Computed values

When a substitutional Hf atom in fcc palladium (1-in-27 replacement) is calculated with LDA, the density of states within about 0.4 eV of the Fermi energy is 1.470 states/eV per atom.